DFT results

Crystal, Space group, System, Functional, Result
Ag2HgGeS2Se2, Fmm2, -, DFT (PBEsol), lowest zone-center optical phonon frequency (negative if imaginary) 16.63 1/cm
ZnCd5SSe5, P3m1, -3% (0001) biaxial strain, HSE06 hybrid DFT, theoretical lowest direct bandgap 1.447 eV; harmonic average of the effective mass of holes over crystal directions 0.340 mₑ; average in-plane stress (tensile positive) -2.731 GPa
PbCaK2Br6, Fm-3m, -, DFT (PBEsol), cell volume per atom 38 Å³/atom
Ti3Te4, C2/m, -, r2SCAN meta-GGA, theoretical E_gap 0.0 eV
C12H4I4O2S4, P-1, +1% biaxial strain in the (100) plane, rVV10, strain energy 0.308 meV atom⁻¹; average in-plane stress (tensile positive) 0.291 GPa
PdFeS2, P-6m2, -, MACE-MPA-0 (machine-learned potential), cell volume per atom 15 Å³/atom
Be4CdS3Te2, Imm2, -, r2SCAN meta-GGA, cell volume per atom 20 Å³/atom
SnTa2, P6_3/mmc, -, r2SCAN meta-GGA, electronic density of states near the Fermi level (within about 0.2 eV) 0.749 states/eV per atom
Nb3Ta3HfC7, R3m, -, SevenNet-0 (machine-learned potential), lowest zone-center optical phonon frequency (negative if imaginary) 59.09 1/cm
Ti5In3, Cmmm, -, PET-OMAD-S (machine-learned potential), bulk modulus B0 102 GPa
rocksalt zirconium nitride, Fm-3m, "[001], [110] shear strain component = +1.5%", PET-OMat-S (machine-learned potential), strain energy 0.846 meV atom⁻¹; shear stress 1.491 GPa
AuMo3, Pm-3n, -, EAM (force field), cell volume per atom 17 Å³/atom